| formula | symmetry | system | experiment | theory | remark | formation energy from the elements [eV atom⁻¹] |
|---|---|---|---|---|---|---|
| AgZn | P4/mmm | started as P4/mmm | AgZn (phase not stated): formation enthalpy = -14.2 kJ/mol (298 K) | DFT-PBEsol | - | -0.06 |
| Fe3SbO7 | #160 | - | - | DFT-PBEsol | doubtful: it includes the strain energy of another functional's geometry | -0.98 |
| Ni3Cu3Sn2 | #166 | - | - | DFT-r2SCAN | doubtful: it includes the strain energy of another functional's geometry | -0.02 |
| In3ScO6 | #146 | - | - | MACE-MPA-0 (machine-learned potential) | - | -2.19 |
| ordered Sn0.25Ge0.375Si0.375 | #8 | - | - | DFT-PBE | doubtful: it includes the strain energy of another functional's geometry | 0.09 |
| Pb3S2Se | #10 | - | - | DFT-r2SCAN | doubtful: it includes the strain energy of another functional's geometry | -0.69 |
| Pb3SeTe2 | #15 | - | - | DFT-PBEsol | - | -0.42 |
| Zr4SSe6Te | P3m1 | - | - | rev-vdW-DF2 | - | -1.36 |
| PtNiGeSi | #26 | - | - | DFT-PBEsol | doubtful: it includes the strain energy of another functional's geometry | -0.51 |
| Co3PtSi4 | #146 | - | - | DFT-r2SCAN | doubtful: it includes the strain energy of another functional's geometry | -0.41 |
| EuCu4Cd2In2 | P63/mmc | - | - | PBE+U | - | -0.02 |
| V2SbTe2 | #194 | - | - | rev-vdW-DF2 | - | -0.17 |
| HfPtSi | #216 | - | - | DFT-PBE | - | -1.02 |
| InS | #194 | - | InS (Pnnm): formation enthalpy = -33 kcal/mol (298 K) | r2SCAN+D3(BJ) | doubtful: it includes the strain energy of another functional's geometry | -0.75 |
| RuCo2Si6 | P-3m1 | - | - | DFT (LDA) | - | -0.52 |
| Nb3W3Al2 | #25 | - | - | PET-MAD-S 1.6 (machine-learned potential) | - | -0.14 |